Compound, Space group, experimental value, Method, Lowest optical phonon frequency at Γ (imaginary shown as negative) [cm⁻¹], Mean clamped-ion dielectric constant, "n_avg (long-wavelength limit, mean over directions)"
ZrSiO4, Cmmm, "ZrSiO4 (phase not stated): electronic permittivity = 3.8 (refractive index squared); ZrSiO4 (zircon, I41/amd): refractive index = 1.925 (at 589 nm)", r²SCAN, 142.2, 4.195, 2.048